r2SCAN+rVV10 predicts that a shorted thin-film capacitor of wurtzite-structured AlN(0001) with Co-terminated CoAl(001) as top and bottom electrodes (8 cation planes thick, CsCl-type CoAl strained to fit the film, abrupt single-domain model, at the interface that the polarization points toward) (remark: not checked against measurements) has an areal density of contacts from the film's N to the electrode's Co of 5.1 per nm², a shortest length of contacts from the film's N to the electrode's Co of 2.32 Å, a mean length of contacts from the film's N to the electrode's Co of 2.32 Å, an areal density of contacts from the film's Al to the electrode's Co of 34.3 per nm², a shortest length of contacts from the film's Al to the electrode's Co of 2.35 Å and a mean length of contacts from the film's Al to the electrode's Co of 2.51 Å.